Task: estimate the MS-PBEl result for trigonal CdNa<sub>2</sub>STe in No. 156.
Answer: hole mass (harmonic mean over directions) 0.332 m_e

Q: What does r2SCAN+rVV10+SOC give for Pb on the Bi site (Pb<sub>Bi</sub>) in tetragonal Bi<sub>4</sub>PdRh in No. 123 (substituted fraction x = 1/16)?
A: The density of states within about 0.4 eV of the Fermi level is 0.528 states/eV per atom.

Q: What does DFT-r2SCAN give for a neutral Cu interstitial in Cu4MnSe4 in I-42m (36-atom cell)?
A: The largest shift of a host atom is 0.189 Å.

Task: estimate the DFT-r2SCAN result for orthorhombic Au<sub>3</sub>Pd<sub>4</sub>(010) in No. 71 (9.9 Å thick layer).
Answer: work function 5.2 eV